crystal; case; method; remark; result
Si-I; substitutional gold complexed with substitutional antimony, charge +1, spin 1/2, about Cs symmetry, nucleus: Si with 3 Si at 2.32 to 2.35 Å and 1 Au at 2.42 Å, with the most spin; PBEsol on HSE06 geometries; "the ground state is unsure; the isotropic part lacks core polarization"; "Fermi-contact hyperfine coupling a for silicon-29 -59.3 MHz; axial component b of the ²⁹Si hyperfine tensor (A∥ = a + 2b) -24.8 MHz"
MgZnO₂ (Pmc21) with Mo replacing 12.5% of the Zn atoms, i.e. 2.6×10²¹ Mo atoms per cm³; ordered alloy, periodic array of neutral dopants, at the undoped r2SCAN lattice, site symmetry m, no spin-orbit coupling; LAK on r2SCAN geometries; "not checked against measurements; the host is distorted throughout the cell; another form is close in energy, and other methods may prefer it; the valence band edge is ill-defined"; "calculated mean in-gap impurity-band position ⟨E_IB⟩ − E_VBM (minority spin) 1.79 eV; calculated low-energy edge of the spin-minority impurity band (IB) in the forbidden gap, measured from the VB top 1.29 eV; calculated top of the minority-spin in-gap impurity band relative to the VBM 1.97 eV; in-gap impurity band (IB) occupancy for minority spin 100 %; Mo site-projected character of the minority-spin impurity band (IB) within the bandgap 3 %; contribution of the atoms neighboring Mo to the minority-spin in-gap impurity band 2 %"
hydrogenated amorphous silicon carbonitride (a-SiCN:H, 21 at.% H, Si₄₆N₃₂C₂₆H₂₈ cell); reaction Si-C + HCl → Si-Cl + H-C of one molecule with one Si-C bond, at one 1.96 Å bond picked for a low transition state and as typical, with the attacked Si bonded to 2 N and 2 C, and the leaving C to 1 H and 3 Si at angles of 106°, 114° and 120° to the bond; PBE0-D3(BJ) on r2SCAN+rVV10 geometries; "not checked against measurements; the glass is a bond-switching model; this glass's gap and easiest reactions may be those of defects"; encounter complex energy relative to the infinitely separated molecule and glass -0.58 eV
isolated slab with 8 metal-atom layers built from bulk ferroelectric Pca21 HfO₂ in the (101) orientation; polar axis c, at -1.5% biaxial strain, bare; PBEsol on r2SCAN+rVV10 geometries; "not checked against measurements; it may have no barrier to the lower form; only metastable"; vacuum level step across the film (positive-polarization side minus negative-polarization side) -2.62 eV
surface reaction cyclo[C(CH₃)CH₂CH₂CHCH]* → MeCpH* + H* over the (100) facet of Rh; MeCpH: 1-methylcyclopentadiene; optB88-vdW//rev-vdW-DF2; the same calculation in rev-vdW-DF2 missed its lab check; activation energy from the adsorbed reactant 0.32 eV
amorphous ZrO2 on amorphous SiO2; "interstitial H (charge +1; 4.6 Å into the amorphous ZrO2 from the interface; nearest its centre are H at 0.0 Å, O at 1.0 Å and O at 2.2 Å) in a stack"; PBEsol on HSE06 geometries; "atoms' shifts narrowly missed their lab check; one small model of the interface"; "defect-induced Zr 3d XPS binding energy shift in the initial-state approximation for the one atom of the higher-valued of 2 types located 2.8 Å from the center of the defect 0.36 eV; initial-state O 1s BE with the defect minus that without it, for one atom 2.8 Å from the defect center 0.16 eV; mean initial-state O 1s core-electron binding energy shift (ΔCEBE) induced by the defect on 2 atoms lying 3.1 Å from its centre 0.12 eV; mean initial-state Zr 3d core-electron binding energy shift (ΔCEBE) induced by the defect on 2 atoms lying 3.1 Å from its centre 0.15 eV; initial-state O 1s BE with the defect minus that without it, for one atom 3.3 Å from the defect center 0.12 eV; initial-state O 1s BE with the defect minus that without it, for one atom 3.4 Å from the defect center 0.04 eV"
glassy Hf₂Si₂O₅N₂; reaction Hf-O + HCl → Hf-Cl + H-O of one molecule with one Hf-O bond, at one 1.96 Å bond picked for a low product, with the attacked Hf bonded to 6 O, and the leaving O to 2 Hf at an angle of 147° to the bond; r2SCAN+rVV10; "a learned potential made the glass; the molecule splits at another bond first; the attacked bond doesn't fully break"; calculated band gap E_g of the simulation cell (Γ point, product) 3.26 eV
C54 TiSi₂(001)/bcc Ta(110) coincidence interface with Cl at a substitutional Si site; one solute atom per 1.18 nm², matched at 6:15 surface cells, rotated by 10.7°, Ta strained by 1.6% and 0.2%, with a the shortest axis and c the longest; RPBE; "the same calculation in r2SCAN missed its lab check; an idealized interface, with no sites tried inside the Ta; the conductor would break within itself first"; Rice-Wang embrittlement energy per solute atom, signed negative for embrittlers and positive for cohesion enhancers, solute ending up on the TiSi₂ fracture surface -2.54 eV
hydroxylated (0001) surface of α-Al₂O₃ with a bridging OH density of 15.3 nm⁻²; "O atom (in CH3AlClO3; bonded to C and O; accepting an H bond from O) of the adsorbed product of the step O-AlMeCl* + O3 → O-AlCl(OOOMe)* (earlier: AlMe2Cl monomer binds at O-H and loses Me as CH4), coverage 0.73 per nm²"; r2SCAN on r2SCAN+rVV10 geometries; the product may have lower forms; Bader charge on O in the ground state -0.61 e
bare Al(111) surface; ordered monolayer of the amine C12H27N (R-NH2 → RNH2*, R = dodecyl), 3.63 molecules per nm², 1 per cell; optB88-vdW on rev-vdW-DF2 geometries; "not checked against measurements; a thicker slab binds a little more weakly"; grafting energy per molecule from the vapour onto the ungrafted surface (favourable when negative) -2.06 eV
ZnSe:Na (F-43m, N_Na = 6.9×10²⁰ cm⁻³, 3.12% of Zn sites); periodic array of neutral dopants, at the undoped r2SCAN lattice, no spin-orbit coupling; TASK on r2SCAN geometries; not checked against measurements; "Fermi velocity relative to that of the undoped band, corrected for supercell zone folding 0.88; unfolded spectral weight at the Fermi wave vector k_F 84 %; Na character of the band at the Fermi surface 0.2 %; wavefunction weight of the undoped band on the replaced atom at k_F 0.7 %"
otherwise H-covered AlN(0001) surface; "reaction B(C2H5)3(g) + NH2* → NH(B(C2H5)2)* + C2H6(g) (exchange with a surface group; the two bonds swap partners) at a surface Al atom, H on three top atoms in four, a neighbouring Al bears H, 1.00 nm² cell"; transition-state theory on r2SCAN+rVV10; "not checked against measurements; the surface rearranged as it relaxed"; "log10(k/s⁻¹) from the adsorbed state at 1100 °C 8.4; log10(k/s⁻¹) from the adsorbed state at 1350 °C 9.2; log10(k/s⁻¹) from the adsorbed state at 1600 °C 9.8"